Calculated properties

Formula, Space group, System, Method, Remark, Result, experiment
Ga-Ni-Al compound GaNi2Al, Fm-3m, "neutral Ga vacancy (V_{Ga}), 32 atoms per supercell", TPSS, -, density of states within about 0.4 eV of the Fermi level 0.488 states/eV per atom, -
Rh-Co-Pt-Al compound RhCoPtAl3, Immm, -, DFT (LDA), -, density of states within about 0.4 eV of the Fermi level 0.373 states/eV per atom, -
Na2Li4InSb, R-3m, -, MACE-MPA-0 (machine-learned potential), -, bulk modulus 26 GPa, -
As2Se3, C2/m, "sheet, layer count 2", PBE+D3(BJ), -, electron affinity 4.39 eV, -
chromium vanadium oxide Cr2VO4, Fd-3m, -, DFT-PBEsol, -, lattice constant a 8.369 Å; density 4.961 g/cm³; mean distance to the nearest neighbour 1.972 Å; mean distance from V to its 4 nearest neighbours 1.957 Å, -
chalcopyrite CuBS2(110) surface, -, slab thickness = 3.5 Å, DFT-PBEsol, -, electron affinity 3.78 eV, -
alpha-NaS(10-10) surface, -, slab thickness = 11.1 Å, HSE06@PBE, -, electron affinity 3.01 eV, -
Cd4HgSSe4(11-20) surface, R3m, slab thickness = 8.6 Å, DFT-PBEsol, -, mean distance to the nearest neighbour 2.559 Å; distance between the film's outermost nuclei 7.094 Å; shortest distance between two atoms 2.464 Å, -
SnPtS2Se2, P3m1, "substitutional Sb impurity at the S site (Sb_{S}) (site 2 of 2), substitution level 1/8", PBE+D3(BJ), -, substitution energy 1.57 eV, -
tantalum oxide Ta2O5, Cmmm, "(010) surface, slab thickness = 13.0 Å", DFT-PBE, -, electron affinity 4.72 eV, Ta2O5 (phase not stated): electron affinity 3.3 eV
scandium vanadium silicide ScVSi2, Pmn21, "(100) surface, slab thickness = 3.6 Å", optB88-vdW, -, work function 4.35 eV, -
Sn3SiGe4, P-43m, -, DFT-PBEsol, -, volume 26.5 Å³/atom, -
hafnium telluride HfTe2, P-3m1, "sheet, layer count 4", LDA+SOC, -, density of states within about 0.2 eV of the Fermi level 0.322 states/eV per atom, -
Be, P63/mmc, -, DFT-PBEsol, -, lattice constant a 2.258 Å; lattice constant c 3.558 Å; density 1.905 g/cm³; mean distance to the nearest neighbour 2.206 Å; mean distance from Be to its 12 nearest neighbours 2.232 Å, "a = 2.287, c = 3.583 Å (α), density 1.85 g/cm³ (α)"
tantalum titanium silicide TaTiSi2, -, "(010) film, thickness: approx. 10 Å, indexing: ordered cell, substitution: V for outermost Ta", DFT (LDA), -, net moment 0.23 μB/atom, -
sodium lithium carbide Na5LiC6, Imm2, -, DFT-r2SCAN, -, calculated band gap 3.75 eV, -
SiC2O6, C222, -, PBE+D3, doubtful: it includes the strain energy of another functional's geometry, energy of formation -1.36 eV/atom, -
cobalt tungsten phosphide CoWP, Pnma, "(001) surface, slab thickness = 10.0 Å", revPBE, -, density of states within about 0.2 eV of the Fermi level 0.640 states/eV per atom, -
AlBi2ScO6, R3, "neutral Al-on-Bi antisite defect (site 2 of 2), 30-atom supercell, elemental reference states", MACE-MPA-0 (machine-learned potential), -, defect formation energy -2.06 eV, -
gamma-GaSe, R3m, "As substituting for Se (site 2 of 2), 1 in 14", r2SCAN+D3(BJ), -, substitution energy 1.53 eV, -
Ru2GeSi, P21, -, MACE-MPA-0 (machine-learned potential), -, shear modulus (Hill average) 98.66 GPa; Young's modulus (Hill average) 246.9 GPa, -
strontium gallium hydride SrGa2H2, P-3m1, "neutral native H interstitial (H_{i}), 30-atom cell, chemical potentials of the pure elements", PBE+D4, doubtful: it includes the strain energy of another functional's geometry, defect formation energy 1.07 eV, -
ZnO, P42/mnm, "(110) surface, 9.8 Å film", MACE-MPA-0 (machine-learned potential), -, surface energy 0.88 J/m2, -
Mg3ZnS3Te, Amm2, -, DFT (LDA), -, volume 23.8 Å³/atom, -
SnSeTe, P3m1, -, DFT-PBEsol, -, volume 26.9 Å³/atom, -
FeB-type TiSi, -, -, PET-OMAD-S (machine-learned potential), -, energy of formation -0.86 eV/atom, formation enthalpy -39.2 kcal/mol (298 K)
Bi3SbS3Te3, -, "neutral S vacancy (V_{S}) (next to 4 Bi and 2 Sb) in a sheet, 20-atom cell, chemical potentials of the pure elements", DFT-PBEsol, doubtful: it includes the strain energy of another functional's geometry, defect formation energy 1.73 eV, -
tin iridium oxide SnIrO4, I41md, "(110) surface, slab thickness = 6.9 Å", MACE-MPA-0 (machine-learned potential), -, surface energy 1.23 J/m2, -
CaCd2Sb2, P-3m1, "(10-11) surface, 7.1 Å film", DFT-PBEsol, -, calculated smallest direct gap 0.814 eV, -
Zr-Ag-In compound Zr3Ag3In2, Pmm2, "substitutional Zn impurity at the In site (Zn_{In}) (site 2 of 2), substitution level 1/8", DFT-PBE, -, density of states within about 0.4 eV of the Fermi level 0.800 states/eV per atom, -
sodium lithium gold germanide NaLiAu2Ge2, Imm2, "neutral Na vacancy (V_{Na}), 24-atom cell, chemical potentials of the pure elements", DFT-PBE, doubtful: it includes the strain energy of another functional's geometry, defect formation energy 1.40 eV, -
AlSb, F-43m, "(110) surface, 6.5 Å film", DFT-PBEsol, -, mean distance to the nearest neighbour 2.669 Å; distance between the film's outermost nuclei 4.897 Å; shortest distance between two atoms 2.662 Å, -